DFT results

When the reaction Mo(cht)(CO)3 → Mo(cht)(CO)2* + CO* (Mo(cht)(CO)3 = tricarbonyl(cycloheptatriene)molybdenum) at a full inhibitor layer of pyridine (bound by pyridine → C5H4N* + ½ H2; 4.6 per nm²) on Mo(110) (clean surface) (cell footprint 1.54 nm², gas pressure set to 10 Pa) is calculated with transition-state theory on r2SCAN+rVV10 (remark: not checked against measurements; a spectator ligand has slipped on or left its metal; from a constrained structure, not a true saddle; the inhibitors move aside, over an unknown barrier; the top may be a constrained point on the way into the layer; with estimated vibrations), the Arrhenius activation energy of the reaction from the adsorbed state (250 °C) is 2.91 eV, the log10 of the prefactor of the reaction from the adsorbed state in s⁻¹ (250 °C) is 10.7, the log10 of the rate constant of the reaction from the adsorbed state in s⁻¹ (250 °C) is -17.4, the log10 of the reverse rate constant in s⁻¹ (250 °C) is -19.9 and the log10 of the reaction probability per collision (250 °C) is -30.3.
When the reaction Hf(NH3)2* + 4 Cl* → Hf vacancy + HfCl4(NH3)2(g) at a top Hf atom (originally bonded to 4 O and 3 Cl) on chlorinated monoclinic HfO2(-111), with 9.2 Cl per nm² (1.31 nm² cell) is calculated with RPBE//r2SCAN+rVV10 (remark: not checked against measurements; includes the strain of a crowded layer; may include a rearrangement of the surface), the desorption energy of the etch product is -0.08 eV.